Compound & Symmetry & Case & Functional & Ionization potential [eV] \\
\hline
NbReS₄ & - & 2D form & GGA-PBEsol & 5.8 \\
Ga₃As₂Sb(100) surface & I4̄m2, no. 119 & 6.3 Å film & BLYP & 4.4 \\
AgBiSCl2 & Cmcm & (100) surface, 4.0 Å film & GGA-PBEsol & 6.3 \\
4H-SiC(101̄0) surface & P6₃mc, no. 186 & 10.7 Å film, hydrogen-capped & RPBE & 5.0 \\